First-principles data

Ti2HfCN2 (Imm2, orthorhombic), neutral hafnium vacancy, 30-atom supercell, referenced to the pure elements by LAK (remark: doubtful: it includes the strain energy of another functional's geometry) → energy of formation 3.97 eV
Bi2Se3 (Pnma, orthorhombic), neutral fluorine at an interstitial site, 40-atom simulation cell, Bi-rich chemical potentials by DFT (LDA) (remark: doubtful: it includes the strain energy of another functional's geometry) → energy of formation -2.53 eV
Li16Nb2N8O (R-3, rhombohedral), neutral nitrogen vacancy (site 1 of 2), 27-atom supercell, referenced to the pure elements by DFT (PBE) → energy of formation 4.24 eV
BiSb3Se6 (Cm, monoclinic), neutral antisite bismuth on the selenium sublattice (site 6 of 6), 30-atom supercell, referenced to the pure elements by PBE+D3(BJ) → energy of formation 1.92 eV
Ga4Se3S (P3m1, trigonal), neutral lithium at an interstitial site, 32-atom supercell, referenced to the pure elements by DFT (LDA) (remark: doubtful: it includes the strain energy of another functional's geometry) → energy of formation -0.45 eV
perovskite Ti3AlC, neutral oxygen at an interstitial site, 40-atom supercell, referenced to the pure elements by SevenNet-l3i5 (machine-learned potential) → energy of formation -3.69 eV
Zn6S2Se3Te (P3m1, trigonal), neutral selenium vacancy (site 1 of 3), 36-atom supercell, referenced to the pure elements by DFT (r2SCAN) → energy of formation 3.99 eV
InAl5 (C2/m, monoclinic), neutral indium vacancy, 36-atom simulation cell, In-rich chemical potentials by revTPSS (remark: doubtful: it includes the strain energy of another functional's geometry) → energy of formation 0.54 eV
WZ InP, neutral indium vacancy, 36-atom simulation cell, In-rich chemical potentials by PET-OMat-S+D3(BJ) (machine-learned potential) → energy of formation 4.15 eV
Sn3C2Ge (I-4m2, tetragonal), neutral tin vacancy (2-fold site), 30-atom supercell, referenced to the pure elements by DFT (r2SCAN) (remark: doubtful: it includes the strain energy of another functional's geometry) → energy of formation 0.51 eV
TiNbCo4 (F-43m, cubic), neutral antisite titanium on the niobium sublattice, 24-atom supercell, referenced to the pure elements by DFT (PBEsol) → energy of formation -0.43 eV
InGaN2 (P3m1, trigonal), neutral gallium vacancy (site 2 of 2), 32-atom supercell, referenced to the pure elements by PET-OMat-S (machine-learned potential) → energy of formation 6.16 eV
Mo2SSeTe2 (P3m1, trigonal), neutral antisite tellurium on the sulfur sublattice, 24-atom supercell, referenced to the pure elements by PBE+D3(BJ) → energy of formation 1.08 eV
Ga3SbAs2 (P3m1), neutral As vacancy (site 2 of 2), 24-atom cell, from the pure elements by DFT (PBE) → energy of formation 2.47 eV
MgZnSe2 (P3m1, trigonal), neutral zinc vacancy (site 1 of 3), 36-atom supercell, referenced to the pure elements by DFT (PBE) → energy of formation 3.63 eV
ScNi2Si2 (I4/mmm, tetragonal), neutral nickel vacancy, 25-atom supercell, referenced to the pure elements by PET-OMat-S (machine-learned potential) → energy of formation 1.40 eV
rock-salt AgCl (Fm-3m), neutral Ag vacancy, 32-atom cell, Ag-rich by DFT (PBEsol) → energy of formation 0.10 eV
Hf2SnGeO8 (Immm, orthorhombic), neutral interstitial oxygen, 36-atom supercell, referenced to the pure elements by MACE-MPA-0 (machine-learned potential) → energy of formation 1.66 eV
Te6O11Br2 (Cmcm, orthorhombic), neutral interstitial oxygen, 38-atom supercell, referenced to the pure elements by PBE+D3(BJ) → energy of formation 2.11 eV
SnSiS4 (P-4m2, tetragonal), neutral antisite silicon on the sulfur sublattice (next to 2 Si), 24-atom supercell, referenced to the pure elements by PET-OMat-S (machine-learned potential) (remark: doubtful: it includes the strain energy of another functional's geometry) → energy of formation 2.75 eV
MoRu (P-6m2, hexagonal), neutral molybdenum vacancy, 36-atom simulation cell, Ru-rich chemical potentials by PET-OMAD-S (machine-learned potential) → energy of formation 2.68 eV
graphite (C) (P63/mmc, hexagonal), neutral fluorine at an interstitial site, 48-atom supercell, referenced to the pure elements by DFT (PBE) (remark: doubtful: it includes the strain energy of another functional's geometry) → energy of formation 0.88 eV
CdI2-type FeI2, neutral hydrogen at an interstitial site, 24-atom simulation cell, I-rich chemical potentials by MACE-MPA-0 (machine-learned potential) (remark: doubtful: it includes the strain energy of another functional's geometry) → energy of formation 0.74 eV
B-Nb2O5 (C2/c), neutral Nb vacancy, 28-atom cell, O-rich by PW91 (remark: doubtful: it includes the strain energy of another functional's geometry) → energy of formation 6.77 eV